crystal & space group & case & functional & remark & result \\
\hline
3C-SiC & F-43m & interstitial Na & DD-RSH-CAM & - & donor ionization energy (+/0) 0.04 eV \\
(100) MnNi$_{2}$Al$_{3}$ surface & No. 123 & 3 Al termination above MnNi$_{2}$ & DFT-r2SCAN & - & vacuum work function 3.93 eV \\
LN-type ZnSnO$_{3}$ & - & zinc vacancy, growth conditions most conducive to defect formation & r2SCAN with HSE06 band edges & further charges may be stable & formation energy in the -2 charge state with the Fermi level at the valence band maximum 6.85 eV \\
(001) YCu$_{2}$Ge$_{2}$ surface & No. 139 & Ge termination above 2 Cu & DFT-r2SCAN & - & vacuum work function 4.74 eV \\
orthorhombic CaTiO$_{3}$ & - & oxygen interstitial, growth conditions most conducive to defect formation & r2SCAN with HSE06 band edges & By its imaginary polar vibration the perfect crystal would distort at 0 K, and these numbers are for the undistorted form & formation energy ΔE$_{f}$ with the Fermi level at the center of the bandgap 2.87 eV \\
Li$_{4}$Ca$_{2}$MgSi$_{2}$N$_{6}$ & No. 12 & silicon vacancy & DFT-HSE06 & - & transition level ε(2+/+) measured from the VBM 1.88 eV; transition level ε(2+/+) measured down from the CBM 2.71 eV; transition level ε(3−/4−) measured from the VBM 2.62 eV; transition level ε(3−/4−) measured down from the CBM 1.97 eV \\
(112) CaRu$_{2}$GeC surface & No. 63 & Ru termination above Ge & DFT-r2SCAN & - & vacuum work function 4.04 eV \\
cubic diamond (C) & - & silicon-hydrogen pair (Si$_{\mathrm{C}}$–H$_{\mathrm{i}}$) & DFT-HSE06 & - & association energy for Fermi energy at the valence band edge (positive if bound) 0.21 eV; association energy for Fermi energy at the conduction band edge (positive if bound) -0.01 eV \\